DFT results

With r²SCAN+rVV10 on rev-vdW-DF2 geometries, we obtain for an ordered monolayer of the phosphonic acid C11H25O4P (R-PO(OH)2 → RPO3H* + H*, R = 11-hydroxyundecyl, H* on a surface anion) on uncovered (110) surface of SnO2 with the rutile structure (remark: this kind of calculation missed its lab check; sensitive to the slab's thickness; at one density or more, not every molecule is bonded to the surface; at one density or more, a proton has passed between the heads, so the equation gives their average form; at one density or more, protons moved, so the layer isn't quite the equation's product) a coverage Γ of lowest E per molecule (tested at 2.33, 3.11 and 4.66) of 2.33 molecules/nm².